Calculated properties

We ran r²SCAN with HSE06's shift on (SiO2)0.824(K2O)0.176 glass (remark: a learned potential made the glass) and found that its theoretical Tauc gap energy ET is 6.16 eV and its refractive index n at λ = 633 nm is 1.468. When (B2O3)0.286(SiO2)0.371(Al2O3)0.143(MgO)0.2 glass is calculated with r²SCAN with HSE06's shift (remark: a learned potential made the glass), the theoretical Tauc gap energy ET is 6.91 eV and the refractive index n at λ = 633 nm is 1.543.